{"compound": "Ti3Ni2Ir", "space_group": "Cmmm", "method": "r²SCAN", "mean net atomic charge of Ti from Bader analysis [e]": 1.40, "mean net atomic charge of Ni from Bader analysis [e]": -1.20, "mean net atomic charge of Ir from Bader analysis [e]": -1.80}